Computed values

ZrH3 (Pm-3n) by r²SCAN → magnetic moment per atom 0.00 μB/atom
LiMgBN₂ (I-4m2) by rev-vdW-DF2 → magnetic moment per atom 0.00 μB/atom
MnCoSi4 (I41/acd) by r²SCAN → magnetic moment per atom 0.00 μB/atom
TaSi₂P₄ (P-3m1) by r²SCAN+D4 → magnetic moment per atom 0.00 μB/atom
K₂SiS₄ (C2/c) by r²SCAN → magnetic moment per atom 0.00 μB/atom
Na₁₂Sr₂Ca(CN₂)₉ (P-3m1) by r²SCAN → magnetic moment per atom 0.00 μB/atom
lithium aluminum selenide (I-42d) by r²SCAN+rVV10 → magnetic moment per atom 0.00 μB/atom
CdSb2 (P41212) by r²SCAN+rVV10 → magnetic moment per atom 0.00 μB/atom